Computed values

At the HSE06 hybrid DFT level, K4Ba4AsP3 (P-43m, cubic) (remark: doubtful: it includes the strain energy of another functional's geometry) shows a formation energy referenced to the F-43m phases of KBaP and KBaAs of 1.059 meV per atom.